Simulation summary

Task: estimate the r2SCAN meta-GGA result for MoNi6Zn (space group P4/mmm).
Answer: enthalpy of formation -0.11 eV atom⁻¹

Q: What does HSE06 hybrid DFT give for hexagonal SrIn2P2 (space group #194)?
A: The theoretical band gap is 1.02 eV.

Q: What does r2SCAN meta-GGA give for orthorhombic SrRh2Ga5 (space group #71)?
A: The R(450 nm) is 56 %, the R(550 nm) is 58 %, the R(633 nm) is 61 % and the R(650 nm) is 62 %.

Task: estimate the r2SCAN meta-GGA result for TiV4W3 (space group P4/mmm).
Answer: D(EF) with spin-orbit interaction 1.00 per eV per atom and cohesion energy calculated with SO coupling 5.78 eV atom⁻¹

Q: What does r2SCAN meta-GGA give for monoclinic Gd2(BO3)F3 (space group #14)?
A: The mean Bader basin volume V_Bader of Gd is 13.8 Å³, the mean Bader basin volume V_Bader of B is 1.4 Å³, the mean Bader basin volume V_Bader of O is 12.7 Å³ and the mean Bader basin volume V_Bader of F is 13.1 Å³.

Task: estimate the r²SCAN+rVV10 result for monoclinic Cs3Y2HfS6 (space group #12).
Answer: mean atomic volume 27.1 Å³/atom

Q: What does r2SCAN meta-GGA give for cubic Ba2PaIrS6 (space group #225)?
A: The mean atomic volume is 24.1 Å³/atom.

Task: estimate the r2SCAN meta-GGA result for cubic Mn2GaS4 (space group #227).
Answer: real dielectric function ε1(633 nm) 2.0 and ε″(633 nm) 1.5

Q: What does r²SCAN+U+rVV10 give for Rb2WBr4F2 (space group C2/m)?
A: The enthalpy of formation is -1.84 eV atom⁻¹.

Task: estimate the r2SCAN meta-GGA result for tetragonal TiVAu (space group #129).
Answer: imaginary part of the interband dielectric function at 3 eV 21 and imaginary part of the interband dielectric function at 5 eV 10

Q: What does r²SCAN+rVV10 give for orthorhombic ZnBeTe2 (space group #31)?
A: The electric field gradient (EFG) Vzz at zinc nuclei is -0.34 ×10²¹ V/m², the EFG asymmetry parameter η at the Zn site is 0.93, the modulus of the zinc nuclear quadrupole coupling e²Qq/h is 0.998 MHz, the highest-frequency Zn NQR line is 0.267 MHz, the electric field gradient (EFG) Vzz at beryllium nuclei is -0.034 ×10²¹ V/m² and the EFG asymmetry parameter η at the Be site is 0.29.

Task: estimate the r2SCAN meta-GGA result for B2 TiIr.
Answer: R(450 nm) 48 %, R(550 nm) 49 %, R(633 nm) 45 % and R(650 nm) 44 %